Computed values

[DFT (r2SCAN)] Fe2P-type Pd2Ge, C in an interstitial position: interstitial carbon binding energy = -3.18 eV, ΔV on adding one C atom = 7.7 Å³, net cell magnetic moment change ΔM for one added C atom = 0.00 Bohr magnetons
[DFT (r2SCAN)] Sc11Ge10 (space group I4/mmm), interstitial C: interstitial carbon binding energy = -0.18 eV, ΔV on adding one C atom = 3.1 Å³, net cell magnetic moment change ΔM for one added C atom = 0.00 Bohr magnetons
[DFT (r2SCAN)] hcp nickel, C in an interstitial position: interstitial carbon binding energy = -0.77 eV, ΔV on adding one C atom = 7.3 Å³, net cell magnetic moment change ΔM for one added C atom = -2.56 Bohr magnetons
[DFT (r2SCAN)] Sc3GaN (space group Pm-3m), C in an interstitial position: interstitial carbon binding energy = -0.54 eV, ΔV on adding one C atom = 5.9 Å³, net cell magnetic moment change ΔM for one added C atom = 0.00 Bohr magnetons
[DFT (r2SCAN)] Zr8C4O (space group P-4m2), C interstitial: interstitial carbon binding energy = 2.51 eV, ΔV on adding one C atom = 1.2 Å³, net cell magnetic moment change ΔM for one added C atom = 0.00 Bohr magnetons
[DFT (r2SCAN)] Sc4In2O9 (space group P-3c1), C in an interstitial position: interstitial carbon binding energy = -5.70 eV, ΔV on adding one C atom = 13.9 Å³, net cell magnetic moment change ΔM for one added C atom = 0.00 Bohr magnetons
[DFT (r2SCAN)] Re2RhPt8 (space group C2/m), interstitial C: interstitial carbon binding energy = -1.72 eV, ΔV on adding one C atom = 8.7 Å³, net cell magnetic moment change ΔM for one added C atom = 0.00 Bohr magnetons
[DFT (r2SCAN)] Ta3Pd7Au2 (space group I4/mmm), C in an interstitial position: interstitial carbon binding energy = -1.22 eV, ΔV on adding one C atom = 8.7 Å³, net cell magnetic moment change ΔM for one added C atom = 0.00 Bohr magnetons